First-principles data

tetragonal Zr2Ge in I4/mcm
functional: rev-vdW-DF2
density of states within about 0.2 eV of the Fermi energy: 0.514 states/eV per atom

hexagonal Hf4AlC2As in P-6m2, with the lattice vectors of Hf4SnC2As
functional: LDA
density of states within about 0.2 eV of the Fermi energy: 0.432 states/eV per atom

tetragonal SrCuO2
functional: r²SCAN-L
density of states within about 0.2 eV of the Fermi energy: 0.186 states/eV per atom
average band velocity magnitude at E_F: 6.531 10⁵ m/s

cubic TaAlCu4 in F-43m
functional: PBEsol+SOC
density of states within about 0.2 eV of the Fermi energy: 0.861 states/eV per atom

monoclinic Al2Ir in C2/m, with the lattice vectors of Al2Cu
functional: LDA
density of states within about 0.2 eV of the Fermi energy: 0.379 states/eV per atom

D022 MoNi3
functional: PBEsol
density of states within about 0.2 eV of the Fermi energy: 0.750 states/eV per atom
average band velocity magnitude at E_F: 3.083 10⁵ m/s
shear modulus (VRH average): 107.5 GPa
aggregate Young's modulus Y (VRH): 283.4 GPa
elastic stiffness coefficient c11: 350.4 GPa
elastic stiffness coefficient c12: 229.2 GPa

trigonal HfPt2Se4Te2 in P-3m1
functional: r²SCAN+rVV10
remark: doubtful
density of states within about 0.2 eV of the Fermi energy: 0.279 states/eV per atom

tetragonal BaCdCuAs2 in I-4m2
functional: HSE06
density of states within about 0.2 eV of the Fermi energy: 0.370 states/eV per atom
shear modulus (VRH average): 20.52 GPa
aggregate Young's modulus Y (VRH): 54.52 GPa
elastic stiffness coefficient c11: 96.99 GPa
elastic stiffness coefficient c12: 31.82 GPa
elastic stiffness coefficient c13: 42.24 GPa

cubic ScAgSn in F-43m
functional: LDA
density of states within about 0.2 eV of the Fermi energy: 0.138 states/eV per atom

BaAuGe in P-6m2
functional: HSE06
density of states within about 0.2 eV of the Fermi energy: 0.657 states/eV per atom
average band velocity magnitude at E_F: 4.397 10⁵ m/s

trigonal ZrTi2Se6 in P-3m1, uniaxially strained by -3.6% along [1-100], zero transverse strain
functional: LDA
density of states within about 0.2 eV of the Fermi energy: 0.297 states/eV per atom

tetragonal YSi2
functional: WC
density of states within about 0.2 eV of the Fermi energy: 0.399 states/eV per atom

orthorhombic SrSiSn3 in Fmm2, with the lattice vectors of SrAlSn3
functional: PBEsol
remark: doubtful
density of states within about 0.2 eV of the Fermi energy: 0.404 states/eV per atom

CaPt3B2 in P6/mmm
functional: r2SCAN
density of states within about 0.2 eV of the Fermi energy: 0.276 states/eV per atom
isotropically averaged Drude plasma energy: 5.522 eV
ω_p (basal plane): 3.719 eV
Drude plasma frequency for light polarized along c: 7.989 eV
⟨ρλ⟩ (orientational average): 14.15 10⁻¹⁶ Ω m²
in-plane ρλ product: 23.69 10⁻¹⁶ Ω m²

W2SnP in P4mm
functional: PBEsol+SOC
density of states within about 0.2 eV of the Fermi energy: 0.562 states/eV per atom
average band velocity magnitude at E_F: 3.550 10⁵ m/s

orthorhombic YLaSi2 in Amm2, with the lattice vectors of CaLaSi2
functional: SCAN
density of states within about 0.2 eV of the Fermi energy: 0.652 states/eV per atom
average band velocity magnitude at E_F: 3.323 10⁵ m/s

Ge5C3 in Cm, +2% biaxial strain in the (001) plane
functional: HSE06
density of states within about 0.2 eV of the Fermi energy: 0.053 states/eV per atom
E_strained − E_unstrained: 6.365 meV per atom
mean biaxial stress (tension positive): 3.478 GPa

Zr4AgZn in P4/mmm, on the lattice of Ti4AgZn
functional: HSE06
density of states within about 0.2 eV of the Fermi energy: 0.569 states/eV per atom

B2 MnZn in Pm-3m
functional: HSE06
density of states within about 0.2 eV of the Fermi energy: 0.280 states/eV per atom
spin polarization near the Fermi level: -26.43 %
largest single-site spin moment (m_max): 4.308 μB
observed: Mn0.50Zn0.50 (alloy, β1, CsCl type, Pm-3m): ordered moment = 3.4 μB (for Mn, canted, total Mn moment, neutron diffraction)

monoclinic TiRhCu in C2/c, +4.5% biaxial strain in (010), no Poisson relaxation
functional: BLYP
density of states within about 0.2 eV of the Fermi energy: 0.632 states/eV per atom
E_strained − E_unstrained: 59.03 meV per atom
mean biaxial stress (tension positive): 12.50 GPa

Ni3Si in Pm-3m, +2.25% shear strain between [110] and [001]
functional: HSE06
density of states within about 0.2 eV of the Fermi energy: 0.341 states/eV per atom
average band velocity magnitude at E_F: 1.922 10⁵ m/s
E_strained − E_unstrained: 2.199 meV per atom
shear stress τ: 3.099 GPa

hexagonal Ti2NbCu3 in P-6m2
functional: PBEsol
density of states within about 0.2 eV of the Fermi energy: 1.039 states/eV per atom
isotropically averaged Drude plasma energy: 4.697 eV
ω_p (basal plane): 4.591 eV
Drude plasma frequency for light polarized along c: 4.901 eV
⟨ρλ⟩ (orientational average): 8.138 10⁻¹⁶ Ω m²
in-plane ρλ product: 8.004 10⁻¹⁶ Ω m²

SrCaPt2Ga in Imm2, -1% biaxial strain in the (010) plane
functional: r²SCAN+SOC
density of states within about 0.2 eV of the Fermi energy: 0.352 states/eV per atom

monoclinic Ta2W2Ti in C2/m
functional: PBEsol
density of states within about 0.2 eV of the Fermi energy: 1.036 states/eV per atom
shear modulus (VRH average): 78.78 GPa
aggregate Young's modulus Y (VRH): 211.7 GPa
ν_VRH: 0.344
longitudinal wave speed c_L in a polycrystal: 4.590 km s⁻¹
polycrystalline transverse sound velocity: 2.241 km s⁻¹